Calculations on Sc on Si's site in 3C-SiC [F-43m] (3C polytype, charge 0, spin 1/2, about C3v symmetry) with hybrid DFT (HSE06) yield a combined contribution of all carbon atoms to the net spin magnetisation of 0.86 electrons, a combined contribution of all scandium atoms to the net spin magnetisation of 0.11 electrons and a combined contribution of all silicon atoms to the net spin magnetisation of 0.03 electrons.